Computed values

According to r2SCAN on r2SCAN+rVV10 geometries, a substrate-free HfO2 film with a thickness of 6 cation layers, cut parallel to the (111) plane of the polar Pca21 crystal (P ∥ c, 1×2 supercell of area 90 Å², 2 OH⁻/H⁺ adsorbate pairs on the +/− polar faces, 2 Al on Hf sites plus 1 V_O, dopants in the first cation layer at the − face) (remark: not checked against measurements; includes a lasting rearrangement of the host; sensitive to the arrangement of H) has a change in E_vac(positive polar face) − E_vac(negative polar face) due to doping of -0.10 eV.